{"compound": "SiHN(CH3)2 surface species on C54-TiSi2(131) with Si and Ti in the outermost layer (axis lengths a < b < c)", "method": "rev-vdW-DF2", "net Bader charge of the adsorbate [e]": -0.37, "work-function difference between the surface with and without the adsorbate, one adsorbate per 1.11 nm² [eV]": -0.50, "highest unscaled harmonic adsorbate frequency ω_max [1/cm]": 3011}
{"compound": "the reaction CHCHCHCHC* + O* → CCHCHCHC* + OH* on Ru(10-11)", "method": "r²SCAN+rVV10//rev-vdW-DF2", "remark": "the same calculation in rev-vdW-DF2 missed its lab check", "barrier height from the separately adsorbed reactants [eV]": 1.41}